Within a collision-limit estimate on ωB97M(2)//PBE0-D3(BJ), the gas-phase reaction SeMeBr → SeMe + Br (remark: not checked against measurements) is found to have an upper-limit estimate of log10(k∞ / s⁻¹) at T = 200 °C of -7.9, an upper-limit estimate of log10(k∞ / s⁻¹) at T = 300 °C of -3.8 and an upper-limit estimate of log10(k∞ / s⁻¹) at T = 400 °C of -0.9.
Within a collision-limit estimate on ωB97M-V//PBE0-D3(BJ), the gas-phase reaction Ga(NMe2)2(OH) → Ga(NMe2)(OH) + NMe2 (remark: not checked against measurements) is found to have an upper-limit estimate of log10(k∞ / s⁻¹) at T = 200 °C of -13.5, an upper-limit estimate of log10(k∞ / s⁻¹) at T = 300 °C of -7.7 and an upper-limit estimate of log10(k∞ / s⁻¹) at T = 400 °C of -3.7.
Within a collision-limit estimate on ωB97M(2)//PBE0-D3(BJ), the gas-phase reaction Ni(C5Me5)2 → Ni(C5Me5) + C5Me5 (remark: not checked against measurements; a ground state's spin is unsure) is found to have an upper-limit estimate of log10(k∞ / s⁻¹) at T = 200 °C of -20.4, an upper-limit estimate of log10(k∞ / s⁻¹) at T = 300 °C of -13.0 and an upper-limit estimate of log10(k∞ / s⁻¹) at T = 400 °C of -7.8.
the gas-phase reaction ZnH(iBu) → ZnH + iBu was studied in a collision-limit estimate on ωB97M-V//PBE0-D3(BJ) (remark: not checked against measurements), where its upper-limit estimate of log10(k∞ / s⁻¹) at T = 200 °C equals -13.6, its upper-limit estimate of log10(k∞ / s⁻¹) at T = 300 °C equals -8.0 and its upper-limit estimate of log10(k∞ / s⁻¹) at T = 400 °C equals -4.0.
the gas-phase reaction PtCp2 → PtCp + Cp was studied in a collision-limit estimate on PBE0-D3(BJ) (remark: not checked against measurements), where its upper-limit estimate of log10(k∞ / s⁻¹) at T = 200 °C equals -14.9, its upper-limit estimate of log10(k∞ / s⁻¹) at T = 300 °C equals -8.7 and its upper-limit estimate of log10(k∞ / s⁻¹) at T = 400 °C equals -4.3.
the gas-phase reaction V(NiPr2)4 → V(NiPr2)3 + NiPr2 was studied in a collision-limit estimate on ωB97M-V//PBE0-D3(BJ) (remark: not checked against measurements), where its upper-limit estimate of log10(k∞ / s⁻¹) at T = 200 °C equals 1.6, its upper-limit estimate of log10(k∞ / s⁻¹) at T = 300 °C equals 5.1 and its upper-limit estimate of log10(k∞ / s⁻¹) at T = 400 °C equals 7.5.
the gas-phase reaction InCl2(Me-amd) → InCl2 + Me-amd (Me-amd: N,N'-dimethylacetamidinato) was studied in a collision-limit estimate on CCSD(T)//PBE0-D3(BJ) (remark: not checked against measurements; the program warned about an electronic state), where its upper-limit estimate of log10(k∞ / s⁻¹) at T = 200 °C equals -20.9, its upper-limit estimate of log10(k∞ / s⁻¹) at T = 300 °C equals -13.8 and its upper-limit estimate of log10(k∞ / s⁻¹) at T = 400 °C equals -8.9.
the gas-phase reaction Si(iPr)(NMe2)3 → Si(NMe2)3 + iPr was studied in a collision-limit estimate on CCSD(T)//PBE0-D3(BJ) (remark: not checked against measurements), where its upper-limit estimate of log10(k∞ / s⁻¹) at T = 200 °C equals -17.8, its upper-limit estimate of log10(k∞ / s⁻¹) at T = 300 °C equals -11.0 and its upper-limit estimate of log10(k∞ / s⁻¹) at T = 400 °C equals -6.2.
Within a collision-limit estimate on r2SCAN-D4//PBE0-D3(BJ), the gas-phase reaction ZrH4 → ZrH3 + H (remark: not checked against measurements) is found to have an upper-limit estimate of log10(k∞ / s⁻¹) at T = 200 °C of -15.3, an upper-limit estimate of log10(k∞ / s⁻¹) at T = 300 °C of -9.7 and an upper-limit estimate of log10(k∞ / s⁻¹) at T = 400 °C of -5.7.
the gas-phase reaction Pt(CO)3(PEt3) → Pt(CO)3 + PEt3 was studied in a collision-limit estimate on ωB97M(2)//PBE0-D3(BJ) (remark: not checked against measurements), where its upper-limit estimate of log10(k∞ / s⁻¹) at T = 200 °C equals 4.5, its upper-limit estimate of log10(k∞ / s⁻¹) at T = 300 °C equals 7.1 and its upper-limit estimate of log10(k∞ / s⁻¹) at T = 400 °C equals 9.0.
the gas-phase reaction TeMe(vinyl) → TeMe + vinyl was studied in a collision-limit estimate on r2SCAN-D4//PBE0-D3(BJ) (remark: not checked against measurements; spin-orbit coupling is treated only roughly), where its upper-limit estimate of log10(k∞ / s⁻¹) at T = 200 °C equals -8.3, its upper-limit estimate of log10(k∞ / s⁻¹) at T = 300 °C equals -3.7 and its upper-limit estimate of log10(k∞ / s⁻¹) at T = 400 °C equals -0.4.
the gas-phase reaction IrCp(CO)(NCMe) → IrCp(NCMe) + CO (NCMe: acetonitrile) was studied in a collision-limit estimate on ωB97M(2)//PBE0-D3(BJ) (remark: not checked against measurements), where its upper-limit estimate of log10(k∞ / s⁻¹) at T = 200 °C equals -12.2, its upper-limit estimate of log10(k∞ / s⁻¹) at T = 300 °C equals -6.8 and its upper-limit estimate of log10(k∞ / s⁻¹) at T = 400 °C equals -3.0.
Within a collision-limit estimate on CCSD(T)//PBE0-D3(BJ), the gas-phase reaction [AlH2(NMe2)]2 → 2 AlH2(NMe2) (remark: not checked against measurements) is found to have an upper-limit estimate of log10(k∞ / s⁻¹) at T = 200 °C of -5.7, an upper-limit estimate of log10(k∞ / s⁻¹) at T = 300 °C of -1.4 and an upper-limit estimate of log10(k∞ / s⁻¹) at T = 400 °C of 1.7.
Within a collision-limit estimate on ωB97M(2)//PBE0-D3(BJ), the gas-phase reaction LaCl2(SMe) → LaCl2 + SMe (remark: not checked against measurements) is found to have an upper-limit estimate of log10(k∞ / s⁻¹) at T = 200 °C of -22.2, an upper-limit estimate of log10(k∞ / s⁻¹) at T = 300 °C of -15.1 and an upper-limit estimate of log10(k∞ / s⁻¹) at T = 400 °C of -10.2.
Within a collision-limit estimate on CCSD(T)//PBE0-D3(BJ), the gas-phase reaction BMe2(CH2SiMe3) → BMe2 + CH2SiMe3 (remark: not checked against measurements) is found to have an upper-limit estimate of log10(k∞ / s⁻¹) at T = 200 °C of -27.9, an upper-limit estimate of log10(k∞ / s⁻¹) at T = 300 °C of -19.4 and an upper-limit estimate of log10(k∞ / s⁻¹) at T = 400 °C of -13.5.
the gas-phase reaction PH2(OH) → PH2 + OH was studied in a collision-limit estimate on PBE0-D3(BJ) (remark: not checked against measurements), where its upper-limit estimate of log10(k∞ / s⁻¹) at T = 200 °C equals -22.0, its upper-limit estimate of log10(k∞ / s⁻¹) at T = 300 °C equals -15.1 and its upper-limit estimate of log10(k∞ / s⁻¹) at T = 400 °C equals -10.2.